Computed values

## ScZr4Te2Se6 (C2/m)
DFT (r2SCAN) results
formation enthalpy: -1.51 eV/atom

## MgPd3 (Imm2)
DFT (r2SCAN) results
crystal density: 9.36 g/cm³
formation energy with respect to competing phases: 46 meV per atom
atomisation energy per atom: 3.93 eV/atom
D(EF): 0.44 per eV per atom

## Mg4Al3 (P6/mmm)
DFT (r2SCAN) results
shear modulus: 24 GPa
modulus of elasticity in tension: 63 GPa

## Nd4MgIr (F-43m), (511) surface
DFT (r2SCAN) results
surface energy per unit area: 1.03 J m⁻²